DFT results

PBE run on PdFe (#221) (remark: not the ground state) finished: mean Fermi velocity = 2.768 10⁵ m/s, spin polarisation near the Fermi level = -84.64 %, elastic constant C11 = 118.7 GPa, elastic constant C12 = 176.3 GPa, elastic constant C44 = 65.17 GPa, largest spin moment on one atom = 3.090 μB; vs lab value: PdFe (CuAu type, P4/mmm): ordered moment = 2.9 μB (for Fe, ordered state)
LDA run on AlGa (P4/mmm), at 4 GPa finished: mean Fermi velocity = 15.41 10⁵ m/s
r2SCAN run on cubic rhenium(VI) oxide (#221), uniaxial strain ε = +2% along [001] finished: mean Fermi velocity = 8.595 10⁵ m/s, energy relative to the unstrained cell = 9.516 meV/atom, uniaxial stress, positive in tension = 11.57 GPa
PBEsol run on NbRu2Ti (#225) finished: mean Fermi velocity = 3.422 10⁵ m/s
PW91 run on NaSn2 (#139) (remark: doubtful) finished: mean Fermi velocity = 8.153 10⁵ m/s
r2SCAN run on palladium monoselenide (#194), uniaxial strain ε = -1% along [0001] finished: mean Fermi velocity = 4.581 10⁵ m/s, energy relative to the unstrained cell = 0.588 meV/atom, uniaxial stress, positive in tension = -0.974 GPa
vdW-DF run on Ga2NAs (#156) (remark: doubtful) finished: mean Fermi velocity = 3.988 10⁵ m/s
LAK run on Zr2CN (P4/mmm), on the lattice of Nb2CN (remark: doubtful) finished: mean Fermi velocity = 9.407 10⁵ m/s
LDA run on rhodium monotelluride (#194) (remark: doubtful) finished: mean Fermi velocity = 5.064 10⁵ m/s
LDA run on AgZr2 (#139), using the CuZr2 cell parameters (remark: doubtful) finished: mean Fermi velocity = 4.712 10⁵ m/s
AM05 run on NiTi2 (#225) (remark: doubtful) finished: mean Fermi velocity = 2.065 10⁵ m/s
rVV10 run on In2NP (#187) finished: mean Fermi velocity = 2.243 10⁵ m/s